Simulation summary

| Crystal | Space group | Theory | Remark | Room-temperature resistivity [micro-ohm cm] |
|---|---|---|---|---|
| YAuAgMg | F-43m | PBEsol | doubtful: two programs disagree under PBEsol | 21.0 |